Calculated properties

When interstitial N in HfZrO4 (Pc) (polar orthorhombic phase, Hf and Zr in alternate (001) planes, charge -2, spin 1/2, about C1 symmetry) is calculated with DD-PBE0 on HSE06 geometries (remark: this charge is never the stable one), the net spin on all the Hf atoms is 0.06 electrons, the net spin on all the N atoms is 0.64 electrons, the net spin on all the O atoms is 0.30 electrons and the net spin on all the Zr atoms is 0.01 electrons.
When a Si monovacancy in zircon-type hafnium(IV) silicate (charge -2, spin 1, about C2 symmetry) is calculated with r²SCAN on HSE06 geometries (remark: this charge is never the stable one), the net spin on all the Hf atoms is -0.02 electrons, the net spin on all the O atoms is 2.00 electrons and the net spin on all the Si atoms is 0.02 electrons.
When Zr on Hf's site in monoclinic HfO2 (P21/c) (charge -1, spin 1/2, about C1 symmetry) is calculated with r²SCAN on HSE06 geometries, the net spin on all the Hf atoms is 0.30 electrons, the net spin on all the O atoms is 0.32 electrons and the net spin on all the Zr atoms is 0.38 electrons.